DFT results

Q: What does r2SCAN meta-GGA give for wolframite-type scandium tantalate (+3% strain along [001], no Poisson relaxation) (remark: doubtful)?
A: The ΔE vs. the undeformed cell is 9.838 meV/atom.

Q: What does DFT-LDA give for beta-SnSe (Cmcm) (+1.5% biaxial strain in the (010) plane, other dimensions held)?
A: The ΔE vs. the undeformed cell is 4.818 meV/atom and the mean in-plane stress σ_∥ (positive = tensile) is 2.001 GPa.

Task: estimate the MACE-MPA-0 (machine-learned potential) result for HfGe2Si3N8 (Pm, no. 6) (biaxially strained by -0.8% in the (100) plane).
Answer: ΔE vs. the undeformed cell 1.451 meV/atom and mean in-plane stress σ_∥ (positive = tensile) -2.424 GPa

Task: estimate the PBE+D3(BJ) result for high quartz (silica) (biaxially strained by +0.75% in the (10-10) plane).
Answer: ΔE vs. the undeformed cell 0.909 meV/atom and mean in-plane stress σ_∥ (positive = tensile) 1.545 GPa

Q: What does DFT (PBEsol) give for ordered ZnS0.1Se0.8Te0.1 (Cm, no. 8) (biaxially strained by -2% in the (001) plane)?
A: The ΔE vs. the undeformed cell is 7.198 meV/atom and the mean in-plane stress σ_∥ (positive = tensile) is -2.454 GPa.

Q: What does GFN1-xTB (tight binding) give for ordered PbSe0.5Te0.5 (R-3m, no. 166) (+2% biaxial strain parallel to (0001), zero out-of-plane strain)?
A: The ΔE vs. the undeformed cell is 13.85 meV/atom and the mean in-plane stress σ_∥ (positive = tensile) is 3.849 GPa.

Q: What does WC give for a 2D slab of carbon (under an in-plane biaxial strain of -1.6%)?
A: The ΔE vs. the undeformed cell is 20.94 meV/atom and the mean in-plane 2D stress (positive = tensile) is -7.396 N/m.

Q: What does PET-MAD-S 1.6 (machine-learned potential) give for IrPdSi2 (Pmn21) (+3% biaxial strain in the (001) plane)?
A: The ΔE vs. the undeformed cell is 22.77 meV/atom and the mean in-plane stress σ_∥ (positive = tensile) is 7.984 GPa.